PET-OMAD-S+D3(BJ) (machine-learned potential) gives ZnPSeS₂ (space group C2/m) (remark: without LO-TO splitting) a maximum zone-center phonon frequency (no LO-TO splitting) of 560 cm⁻¹.

Hartree-Fock+SOC predicts that LiRhF₄ (space group Cmmm) (remark: without LO-TO splitting) has a maximum zone-center phonon frequency (no LO-TO splitting) of 609 cm⁻¹.